DFT results

a-InGaZnO<sub>4</sub> (low density, 5.53 g/cc), Zn atom (bonded to 4 O; 4.00 Å from the defect) at an O vacancy (charge 0; the missing O was bonded to 1 In, 1 Ga and 1 Zn; nearest metals Zn at 1.4 Å, Ga at 1.7 Å, In at 1.9 Å, Zn at 2.8 Å and Zn at 3.4 Å) / r2SCAN (remark: such values missed their lab check; a learned potential made the glass) / ⁶⁷Zn quadrupolar coupling constant C_Q 23.3 MHz / quadrupole asymmetry parameter η 0.46